Computed values

HSE06 predicts that interstitial H in amorphous InGaZnO4 (cooled at 3 K/ps) (mean over 3 sites with 2 In around the hydroxyl's O) (remark: a learned potential made the glass; not checked against measurements) has a lowest single-hop oxygen-to-oxygen proton migration barrier, charge +1 of 0.85 eV.
ωB97M-V//ωB97X-D3(BJ) predicts that the gas-phase dissociation Pd(allyl)F⁻ → Pd(allyl) + F⁻ (remark: not checked against measurements) has an energy change on dissociation at 0 K of 2.29 eV.
PBE0-D3(BJ)//ωB97X-D3(BJ) predicts that gaseous Hf(OMe)4 (name: tetramethoxohafnium) (remark: not checked against measurements; the ion is at best metastable) has an electron affinity (adiabatic) of -0.71 eV and an E(neutral) − E(anion) at the anion's equilibrium geometry of 1.12 eV.
r2SCAN on r2SCAN+rVV10 geometries gives Si_Al substitutional defect at the 180° DW on (21$\bar{3}$0) in wz-AlN (IDB* wall with one kink per 2.5 unit cells, moving by kink propagation, q = +1, wall area per defect 82 Å²) (remark: not checked against measurements) an energy barrier for moving the defect-free domain wall over the same wall area of 1.027 eV.
r2SCAN+rVV10 predicts that Si$_{0.5}$Ge$_{0.5}$(100)-(2×1) with Cl-capped dimers (one Cl per dimer atom) and adsorbed CF$_4$ (molecular adsorption, coverage 0.82 nm⁻²) (remark: not checked against measurements; one random arrangement of the alloy) has an adsorption energy, defined as E(adsorbate/surface) − E(surface) − E(free adsorbate) of -0.16 eV.
HSE06 predicts that Cd at an interstitial site in silicon (Si) (lowest-energy configuration for each charge state) has a change in charged-state formation energy at E$_F$ = VBM, q = +2, hydrostatic ΔV/V = -1.5% of 183 meV, a change in charged-state formation energy at E$_F$ = VBM, q = +2, hydrostatic ΔV/V = +1.5% of -176 meV, a ΔE$_{form}$ (-2% biaxial strain, (001) plane, q = +2, E$_F$ at VBM) of 501 meV, a ΔE$_{form}$ (+2% biaxial strain, (001) plane, q = +2, E$_F$ at VBM) of 43 meV, a strain-induced shift in formation energy for charge state q = +2 with E$_F$ at the valence band maximum, uniaxial stress along [110], ε = -1% of 218 meV and a strain-induced shift in formation energy for charge state q = +2 with E$_F$ at the valence band maximum, uniaxial stress along [110], ε = +1% of 8 meV.
HSE06 predicts that wurtzite ZnO with Si on 4.17% of the cation sites and compensating vacancies on 4.17% of the cation sites (stress-free, one quasi-random Zn44Si2O48 cell, single domain) (remark: not checked against measurements) has a C$_{11}$ of 187 GPa, a C$_{12}$ of 101 GPa, a C$_{13}$ of 87 GPa, a C$_{33}$ of 195 GPa and a C$_{44}$ of 40 GPa.
r2SCAN+rVV10 gives isolated Bi atom on a suspended pristine 1H-MoS$_2$ monolayer (TS for passing through the sheet) a d$_⊥$ from the sheet mid-plane of 1.16 angstrom, an electrons lost by Bi according to Bader charge analysis of 0.87 e, a Hirshfeld magnetic moment of Bi of 0.13 Bohr magnetons, a net spin moment of 1 Bohr magnetons, a minimum Bi–S distance of 2.42 angstrom and a minimum Bi–Mo distance of 2.67 angstrom.